Simulation summary

r²SCAN+rVV10 gives the reaction Hf(NMe2)4 → Hf(NMe2)3* + NMe2* (Hf(NMe2)4 = tetrakis(dimethylamido)hafnium) at a full inhibitor layer of acetic acid (bound by AcOH → C2H3O2* + ½ H2; 7.4 per nm²) on bare W(110) (1.48 nm² cell) (remark: not checked against measurements; from a constrained structure, not a true saddle; the inhibitors move aside, over an unknown barrier) an apparent activation energy relative to the separated reactants of 5.64 eV, an activation energy from the adsorbed state of 6.25 eV and a transition-state destabilization by the inhibitor (positive if raised), inhibited minus uninhibited surface at their respective best sites of 9.23 eV.
optB88-vdW//r²SCAN+rVV10 predicts that the reaction [C2H3O2]* + Hf(NO3)4 → NO3* + [C2H3O2]Hf(NO3)3 at a full inhibitor layer of acetic acid (bound by AcOH + NH2* → C2H3O2* + NH3; 4.3 per nm²), less one molecule per cell, on amorphous Si3N4 surface with 4.3 NH2 nm⁻² and 4.3 NH nm⁻² (lateral cell area: 1.16 nm²) (remark: not checked against measurements; from a constrained structure, not a true saddle; its edge-sharing tetrahedra may be unusually reactive; one patch of a glass that a learned potential made; the slab has a lower form) has an apparent activation energy relative to the separated reactants of 0.60 eV and an activation energy from the adsorbed state of 2.10 eV.
HSE06-D3(BJ)//r²SCAN+rVV10 gives the reaction [C4H9S]* + MoCl5 → Cl* + [C4H9S]MoCl4 at a full inhibitor layer of butanethiol (bound by BuSH + OH* → C4H9S* + H2O; 3.3 per nm²) on amorphous HfO2 with 6.7 OH/nm² (lateral cell area: 1.19 nm²) (remark: not checked against measurements; an unconfirmed saddle; one patch of a glass that a learned potential made) an apparent activation energy relative to the separated reactants of -1.31 eV and an activation energy from the adsorbed state of 0.42 eV.
rev-vdW-DF2//r²SCAN+rVV10 predicts that the reaction RuO4 → RuO3* + O* at a full inhibitor layer of benzenethiol (bound by PhSH → C6H5S* + ½ H2; 2.8 per nm²), less one molecule per cell, on bare TiN(100) (1.78 nm² cell) (remark: not checked against measurements; from a constrained structure, not a true saddle; the inhibitors move aside, over an unknown barrier) has an apparent activation energy relative to the separated reactants of -6.21 eV and a transition-state destabilization by the inhibitor (positive if raised), inhibited minus uninhibited surface at their respective best sites of -0.59 eV.
r²SCAN+rVV10 gives the reaction Si-N + HF → Si-F + H-N of one molecule with one Si-N bond in non-crystalline SiCN hydrogenated to 39 at.% H (cell formula Si36N22C28H54) (N bound to 3 Si is displaced from Si with 1 N and 3 C ligands, at a single representative 1.77 Å bond forming Si–N–Si angles of 113° and 119°) (remark: barely checked against measurements; the glass is a bond-switching model; probably about 0.2 eV too low, to judge by coupled cluster on molecules; the highest of 2 saddles) an energy of the transition state with respect to the separated reactants (free molecule and glass) of 0.85 eV and an ETS − E(lowest state of the molecule beside the bond) of 1.45 eV.
rev-vdW-DF2//r²SCAN+rVV10 gives the reaction CoCp(CO)2 → C7H4CoO2* + H* (by C-H scission; CoCp(CO)2 = dicarbonyl(cyclopentadienyl)cobalt) at a full inhibitor layer of bis(dimethylamino)dimethylsilane (bound by SiMe2(NMe2)2 → SiC6H17N2* + ½ H2; 1.9 per nm²) on bare Ru(0001) (1.57 nm² cell) (remark: not checked against measurements; an unconfirmed saddle; the inhibitors move aside, over an unknown barrier) an apparent activation energy relative to the separated reactants of 0.86 eV, an activation energy from the adsorbed state of 1.31 eV and a transition-state destabilization by the inhibitor (positive if raised), inhibited minus uninhibited surface at their respective best sites of 3.58 eV.
PBE0-D3(BJ) on r²SCAN+rVV10 geometries gives the reaction S-S + HF → S-F + H-S of one molecule with one S-S bond in GeS2 in the amorphous state (arithmetic mean across 3 typical bonds) (remark: barely checked against measurements; a learned potential made the glass; probably about 0.2 eV too low, to judge by coupled cluster on molecules; many such bonds gave no path; at some sites a higher saddle may lie on the way) an energy of the transition state with respect to the separated reactants (free molecule and glass) of 2.56 eV and an ETS − E(lowest state of the molecule beside the bond) of 2.86 eV.
PBE0-D3(BJ) on r²SCAN+rVV10 geometries predicts that the reaction B-O + H2O → B-OH + H-O of one molecule with one B-O bond in amorphous Si30B8O72 (borosilicate glass, 4 B : 15 Si) (lowest located in a site search for this bond type) (remark: barely checked against measurements; the glass is a bond-switching model; probably about 0.2 eV too low, to judge by coupled cluster on molecules) has an energy of the transition state with respect to the separated reactants (free molecule and glass) of 0.35 eV.
r²SCAN+rVV10 predicts that the reaction O-[C4H12NSi]* + MoO2Cl2 → O-MoOCl2(O[C4H12NSi])* at a full inhibitor layer of bis(dimethylamino)dimethylsilane (bound by SiMe2(NMe2)2 + H* → SiC4H12N* + C2H7N; 2.1 per nm²), less one molecule per cell, on amorphous SiO2 with 4.1 OH per nm² (1.45 nm² cell) (remark: not checked against measurements; from a constrained structure, not a true saddle; one patch of a glass that a learned potential made; the reference layer relaxed to a lower form; the slab has a lower form) has an apparent activation energy relative to the separated reactants of 0.83 eV and an activation energy from the adsorbed state of 1.53 eV.
rev-vdW-DF2//r²SCAN+rVV10 gives the reaction O-H* + MoO2Br2 → O-MoO2Br* + HBr at a full inhibitor layer of (dimethylamino)trimethylsilane (bound by SiMe3(NMe2) + H* → SiC3H9* + C2H7N; 2.7 per nm²), less one molecule per cell, on amorphous Al2O3 with 7.2 OH/nm² (lateral cell area: 1.11 nm²) (remark: not checked against measurements; one patch of a glass that a learned potential made; the slab has a lower form) an apparent activation energy relative to the separated reactants of -0.59 eV, an activation energy from the adsorbed state of 0.63 eV, a transition-state destabilization by the inhibitor (positive if raised), inhibited minus uninhibited surface at their respective best sites of 0.17 eV, a ΔEr for forming the adsorbed products from the non-interacting reactants of -0.79 eV and a ΔE, separated reactants → separated products of -0.44 eV.
r²SCAN+rVV10 gives the reaction Al-O + H2O → Al-OH + H-O of one molecule with one Al-O bond in MgAl2O4 in the amorphous state (arithmetic mean across 2 typical bonds) (remark: barely checked against measurements; a learned potential made the glass; probably about 0.2 eV too low, to judge by coupled cluster on molecules; the search is unsure in glasses with a metal; many such bonds gave no path; the molecule may have easier ways to react; at some sites the attacked bond doesn't fully break; at some sites a higher saddle may lie on the way) an energy of the transition state with respect to the separated reactants (free molecule and glass) of 1.70 eV.
ωB97M-V//r²SCAN+rVV10 predicts that the reaction O-H* + HfCp(OMe)3 → O-Hf(C5H5)(OMe)2* + MeOH (HfCp(OMe)3 = (cyclopentadienyl)trimethoxohafnium) on amorphous Ta2O5 with 4.7 OH/nm² (lateral cell area: 1.27 nm²) (remark: r2SCAN+rVV10 missed its lab check on barriers; one patch of a glass that a learned potential made; the slab has a lower form) has an apparent activation energy relative to the separated reactants of -1.75 eV.
r²SCAN+rVV10 predicts that the reaction Si-O + H2O → Si-OH + H-O of one molecule with one Si-O bond in Si40O40N18C10H14 model of amorphous SiOCN with 11 at.% hydrogen (for cleavage of one typical 1.63 Å bond between the Si under attack (bound to 2 O, 1 N, 1 C) and the departing O (bound to 2 Si, bond angle 126°)) (remark: barely checked against measurements; the glass is a bond-switching model; probably about 0.2 eV too low, to judge by coupled cluster on molecules; the attacked bond doesn't fully break) has an energy of the transition state with respect to the separated reactants (free molecule and glass) of 1.27 eV and an ETS − E(lowest state of the molecule beside the bond) of 2.07 eV.
rev-vdW-DF2//r²SCAN+rVV10 predicts that the reaction MoO2Cl2 → MoOCl2* + O* at a full inhibitor layer of acetylacetone (enol) (bound by Hacac → C5H7O2* + ½ H2; 3.3 per nm²) on bare Mo(110) (1.54 nm² cell) (remark: not checked against measurements; from a constrained structure, not a true saddle; the inhibitors move aside, over an unknown barrier; the top may be a constrained point on the way into the layer) has an apparent activation energy relative to the separated reactants of 0.10 eV and a transition-state destabilization by the inhibitor (positive if raised), inhibited minus uninhibited surface at their respective best sites of 4.74 eV.
rev-vdW-DF2//r²SCAN+rVV10 predicts that the reaction MoCl5 → MoCl4* + Cl* at a full inhibitor layer of trimethoxy(propyl)silane (bound by Si(nPr)(OMe)3 → SiC5H13O2* + CH3O*; 1.3 per nm²) on clean (001) surface of C54-type TiSi2 (lateral cell area: 1.57 nm²) (remark: not checked against measurements; an unconfirmed saddle; other bonds change too; the inhibitors move aside, over an unknown barrier; the slab has a lower form) has an apparent activation energy relative to the separated reactants of -4.93 eV and a transition-state destabilization by the inhibitor (positive if raised), inhibited minus uninhibited surface at their respective best sites of 1.87 eV.
rev-vdW-DF2 on r²SCAN+rVV10 geometries predicts that the reaction B-N + HF → B-F + H-N of one molecule with one B-N bond in Si28B24N54C8H10 model of amorphous SiBCN with 8 at.% hydrogen (at a 1.51 Å bond chosen as representative, where the B under attack is bound to 2 N and 1 C and the departing N to 1 B and 2 Si, that N having back bonds at 124° and 140° to the bond) (remark: barely checked against measurements; the glass is a bond-switching model; this glass's gap and easiest reactions may be those of defects; probably about 0.2 eV too low, to judge by coupled cluster on molecules; the attacked bond doesn't fully break) has an energy of the transition state with respect to the separated reactants (free molecule and glass) of 0.82 eV and an ETS − E(lowest state of the molecule beside the bond) of 0.42 eV.
r²SCAN+rVV10 predicts that the reaction Si-CH3 + HCl → Si-Cl + CH4 of one molecule with one Si-CH3 bond in organosilicate glass (SiCOH) with two methyl groups to three Si (modelled as Si27C18O45H54) (at one 1.85 Å bond picked for a low product, with the attacked Si bonded to 3 O and 1 C, and the leaving C to 3 H and 1 Si at angles of 111°, 111° and 111° to the bond) (remark: barely checked against measurements; the glass is a bond-switching model; probably about 0.2 eV too low, to judge by coupled cluster on molecules) has an energy of the transition state with respect to the separated reactants (free molecule and glass) of 1.70 eV and an ETS − E(lowest state of the molecule beside the bond) of 1.99 eV.
optB88-vdW//r²SCAN+rVV10 predicts that the reaction O-H* + Ru(EtCp)2 → O-Ru(EtCp)* + EtCpH (Ru(EtCp)2 = bis(ethylcyclopentadienyl)ruthenium) at a full inhibitor layer of acetylacetone (enol) (bound by Hacac + OH* → C5H7O2* + H2O; 2.0 per nm²) on amorphous TiO2 with 4.1 OH/nm² (lateral cell area: 1.46 nm²) (remark: not checked against measurements; from a constrained structure, not a true saddle; one patch of a glass that a learned potential made) has an apparent activation energy relative to the separated reactants of 1.41 eV, an activation energy from the adsorbed state of 2.84 eV and a transition-state destabilization by the inhibitor (positive if raised), inhibited minus uninhibited surface at their respective best sites of 1.38 eV.
rev-vdW-DF2//r²SCAN+rVV10 predicts that the reaction [C2H3O2]* + HfCl4 → Cl* + [C2H3O2]HfCl3* at a full inhibitor layer of acetic acid (bound by AcOH → C2H3O2* + ½ H2; 6.8 per nm²) on clean Co(0001) surface (lateral cell area: 1.47 nm²) (remark: not checked against measurements; the top may be a constrained point on the way into the layer) has an apparent activation energy relative to the separated reactants of -0.49 eV.
r²SCAN on r²SCAN+rVV10 geometries predicts that the reaction Si-O + NH3 → Si-NH2 + H-O of one molecule with one Si-O bond in a-SiO2 (1 OH per 6 Si, Si36O75H6 supercell) (single site chosen for a low-energy product: bond length 1.62 Å, Si under attack with 4 O neighbors, departing O with 2 Si neighbors and a bond angle of 152°) (remark: barely checked against measurements; the glass is a bond-switching model; probably about 0.2 eV too low, to judge by coupled cluster on molecules) has an energy of the transition state with respect to the separated reactants (free molecule and glass) of 0.91 eV and an ETS − E(lowest state of the molecule beside the bond) of 1.50 eV.
r²SCAN+rVV10 predicts that the reaction O-H* + Ru(chd)(CO)3 → O-Ru(CO)3(chd·H)* (Ru(chd)(CO)3 = tricarbonyl(1,3-cyclohexadiene)ruthenium) on OH-terminated a-MoO3 (4.1 OH/nm²) as a model for molybdenum native oxide (lateral cell area: 1.46 nm²) (remark: this method missed its lab check on barriers; one patch of a glass that a learned potential made) has an apparent activation energy relative to the separated reactants of -0.06 eV.
r²SCAN+rVV10 gives the reaction AsH3(g) → AsH2* + H* (dissociative adsorption) at the two atoms of one dimer (bare Si and bare Si) on clean Si(001)-2×1, with one As atom in the nearest like top site that isn't bonded to the site (2.36 nm² cell) (remark: this method missed its lab check on barriers; a lower path may exist) a TS energy vs. separated reactants of -0.38 eV and a reverse barrier of 2.18 eV.
rev-vdW-DF2 on r²SCAN+rVV10 geometries predicts that the reaction Si-C + HF → Si-F + H-C of one molecule with one Si-C bond in amorphous SiC:H dielectric whose H atomic fraction is 42% (represented by Si40C44H60) (one representative site: d(Si–C) = 1.92 Å, attacked Si neighbors 4 C, leaving C neighbors 2 H + 2 Si, ∠Si–C–X = 103°, 109°, 120° from this bond) (remark: barely checked against measurements; the glass is a bond-switching model; probably about 0.2 eV too low, to judge by coupled cluster on molecules; the highest of 2 saddles) has an energy of the transition state with respect to the separated reactants (free molecule and glass) of 1.92 eV and an ETS − E(lowest state of the molecule beside the bond) of 1.38 eV.
r²SCAN+rVV10 predicts that the reaction Hf(OtBu)4 → Hf(OtBu)3* + OtBu* (Hf(OtBu)4 = tetrakis(tert-butoxo)hafnium) at a full inhibitor layer of aniline (bound by aniline → C6H6N* + ½ H2; 5.4 per nm²), less one molecule per cell, on clean Cu(111) surface (lateral cell area: 1.48 nm²) (remark: not checked against measurements; a surface atom is drawn up, over an unknown barrier; from a constrained structure, not a true saddle; the inhibitors move aside, over an unknown barrier) has an apparent activation energy relative to the separated reactants of 3.49 eV, an activation energy from the adsorbed state of 4.33 eV and a transition-state destabilization by the inhibitor (positive if raised), inhibited minus uninhibited surface at their respective best sites of 4.53 eV.